Simulation summary

GGA-PBEsol predicts that Cu1 Pd12 Pt1 V2 (space group I4/mmm) has a density of states within about 0.4 eV of the Fermi energy of 1.008 states/eV per atom. LAK predicts that Ca1 Ga1 I3 (space group C2/m) has a calculated smallest direct gap of 3.443 eV. HSE06 gives Co1 Cu6 Ni1(11-20) (space group P3m1) (6.2-Å-thick slab) a calculated E_gap of 0.0 eV. PBEsol+DMFT predicts that Mn1 N3 Zn2(100) (space group Cmc21) (14.1-Å-thick slab) (remark: not the ground state) has a largest persistent d-electron local moment in the paramagnet of 1.785 μ_B and a max. instantaneous d moment of 2.368 μ_B. SG4 predicts that Ba replacing Y in AlB2-type yttrium diboride (space group P6/mmm) (substituted fraction x = 1/8) (remark: doubtful: it includes the strain energy of another functional's geometry) has an energy of substitution of 4.8 eV. GGA-PBEsol gives Y6MnAs2 (space group P-62m) a total magnetic moment per atom of 0.0 μB per atom. r²SCAN gives C2 Ta1 Ti1(10-10) (space group P-3m1) (6.3-Å-thick slab) an electron work function of 4.1 eV. r²SCAN predicts that Sn substituting for Si in VSi2 (space group I4/mmm) (1 in 18) has a density of states within about 0.4 eV of the Fermi energy of 0.412 states/eV per atom. BEEF-vdW predicts that a neutral Ca interstitial in Al1 Ca2 Ge4 Pt3 (space group P-4m2) (supercell size: 30 atoms) has a density of states within about 0.4 eV of the Fermi energy of 0.362 states/eV per atom. v2-sregTM gives Ir1 Mg1 P1(010) (space group P21/c) (5.2-Å-thick slab) an electron work function of 4.5 eV. r2SCAN+rVV10 gives Zn replacing Au in As1 Au1 K1 Rb1 (space group Ama2) (substituted fraction x = 1/8) (remark: doubtful: it includes the strain energy of another functional's geometry) an energy of substitution of 1.1 eV. GGA-PBEsol gives Ge2 N4 Zr1 (space group I-42d) a calculated E_gap of 2.8 eV. GGA-PBEsol gives C3 Si2 Ta1(100) (space group I-4m2) (4.8-Å-thick slab) an electron work function of 4.6 eV. r²SCAN predicts that Pd2Pt2Ni4SiGe3 (space group Pm) has a density of states within about 0.4 eV of the Fermi energy of 0.218 states/eV per atom and an enthalpy of mixing ΔH_mix from the P21/m end members PdPtNi2Ge2 and PdPtNi2Si2 of -2.512 meV per atom. r2SCAN+SOC predicts that a neutral vacancy on the Ti sublattice (site 1 of 2) in ordered Hf0.2Ti0.8C (space group C2/m) (supercell size: 30 atoms) has a density of states within about 0.4 eV of the Fermi energy of 0.260 states/eV per atom. vdW-DF2 gives the (10-11) face of Pu2O3 (diplutonium trioxide) (space group P-3m1) (8.5-Å-thick slab) a total magnetic moment per atom of 2.0 μB per atom. HSE06 gives Al1 B1 In1 P3(110) (space group Pmn21) (10.5-Å-thick slab) a nearest-neighbor distance averaged over all atoms of 2.203 Å, a separation of the film's two opposite outermost atomic planes of 9.991 Å and a closest atom–atom distance of 1.903 Å. r²SCAN predicts that N replacing O in Bi1 O6 Sb1 Zn2 (space group R-3) (substituted fraction x = 1/18) has an energy of substitution of 4.5 eV. TASK gives a neutral Al-on-In antisite in Al1 In1 Li2 Se4 (space group I-42m) (supercell size: 40 atoms) a calculated largest eigenvalue gap in the neighborhood of the Fermi level of 2.888 eV and a calculated E_gap (HOMO-LUMO) of 2.888 eV. PET-OMat-S (machine-learned potential) gives a neutral Pt-on-Cu antisite (next to 8 Cu, 1 Ni and 3 Pt) in Cu6 Ni1 Pt1 (space group C2/m) (32-atom supercell, elemental reference states) a ΔEf of 0.0 eV. MS0 predicts that Mo1 N1 Nb1(11-20) (space group P3m1) (7.7-Å-thick slab) has a calculated E_gap of 0.0 eV. optB88-vdW gives Rh2 Sn2 Sr1(100) (space group P4/nmm) (9.0-Å-thick slab) (remark: doubtful: it includes the strain energy of another functional's geometry) an E_surf of 0.9 J/m2. LDA gives a slab model of the (100) surface of In1 Pt2 Ti2 (thickness ≈ 7 Å, indices referred to the ordered cell, Au substituted for the outermost Pt) a density of states within about 0.2 eV of the Fermi energy of 1.283 states/eV per atom. r²SCAN predicts that Pb replacing Sb in Mn2 Sb1 Ti1 (space group Fm-3m) (substituted fraction x = 1/8) (remark: doubtful) has a density of states within about 0.4 eV of the Fermi energy of 0.609 states/eV per atom, a degree of spin polarisation around EF of -33.46 %, a total spin moment ms of the cell of 37.25 μ_B and a largest on-site spin moment of 2.996 μ_B. r²SCAN predicts that the (001) surface of Y6Rh5Ga (space group Immm) (14.5 Å film) has an E_surf of 1.3 J/m2. GGA-PBEsol gives Co2 Fe1 Ni2(11-20) (space group R3m) (3.7-Å-thick slab) a total magnetic moment per atom of 1.6 μB per atom. r²SCAN gives ordered Ta3W0.5Mo0.5(100) (space group I4/mmm) (4.6-Å-thick slab) an E_surf of 2.8 J/m2. r²SCAN predicts that BaGaSbF (space group P4/nmm) has a formation enthalpy of -1.9 eV per atom. GGA-PBEsol predicts that the (10-10) surface of UPtIn (space group P-62m) (18.9 Å film) has an E_surf of 1.6 J/m2. GGA-PBEsol predicts that Co1 Ni1 Si2(100) (space group P21) (13.2-Å-thick slab) has an electron work function of 5.0 eV. PET-MAD-S 1.6+D3(BJ) (machine-learned potential) predicts that a neutral vacancy on the Cd sublattice (site 3 of 6) in Cd6 Mg1 Se6 Te1 (space group R3m) (42-atom supercell, elemental reference states) has a ΔEf of 3.4 eV. r²SCAN gives C1 Fe2 Sn2 Y2 (space group C2/m) a lowest zone-centre optic mode frequency (negative when imaginary) of 85.76 cm-1.